Computed values

Formula; Space group; Case; Method; Result; lab value
Cr3Si-type Nb₃Sb; -; -1.2% biaxial strain parallel to (001); LDA; "density 9.598 g/cm³; mean distance to the nearest neighbour 2.655 Å; shortest distance from Nb to its first shell of neighbours 2.561 Å; longest distance from Nb to its first shell of neighbours 3.194 Å; strain normal to the (001) plane 0.814 %"; unstrained Nb3Sb (β-W, Pm-3n): density 9.126 g/cm³
ordered In₀.₇₅Ga₀.₂₅P; Pmmm; -; PET-OMAD-S (machine-learned potential); volume 20 Å³ per atom; -